DFT results

Task: estimate the SG4 result for Ag12 Cu1 In3 [P4/mmm] (remark: doubtful).
Answer: DOS within ~0.4 eV of EF 0.310 states/eV per atom

Q: What does HSE06 give for bismuth incorporated on the copper sublattice (Bi_Cu) (4-fold site) in α-copper(II) orthovanadate (1 in 6) (remark: doubtful: it includes the strain energy of another functional's geometry)?
A: The substitution energy is 0.54 eV.

Q: What does GGA-PBEsol give for the (110) surface of LaCoPdP2 [P4/nmm] (4.1 Å film)?
A: The surface energy is 1.31 J m-2.

Task: estimate the r²SCAN result for P1 S1 Se2 Y4 [P2/m].
Answer: a-axis length 6.916 angstrom, unit-cell edge length b 3.997 angstrom and c lattice constant 7.051 angstrom

Task: estimate the r²SCAN result for carbon incorporated on the germanium sublattice (CGe) in chalcopyrite cadmium germanium arsenide [I-42d] (1 in 8).
Answer: a-axis length 5.956 angstrom, c lattice constant 11.01 angstrom, average distance from the dopant site to its 4 nearest neighbors 2.061 angstrom and ΔV_atom/V_atom -3.536 %

Q: What does GGA-PBEsol give for the (010) surface of Ca2Ga3Al [Cm] (9.0 Å film)?
A: The surface energy is 1.00 J m-2.

Q: What does PET-OMAD-S (machine-learned potential) give for a neutral vacant carbon site (VC) in C1 N2 Nb3 [P-6m2] (48-atom cell, from the pure elements)?
A: The ΔEf is 1.71 eV.

Q: What does HISS give for Cl2 Nb3 S16 Te6 W9 [P3] (close pair) (remark: doubtful: it includes the strain energy of another functional's geometry)?
A: The pair association energy (negative favors association) is 0.896 eV.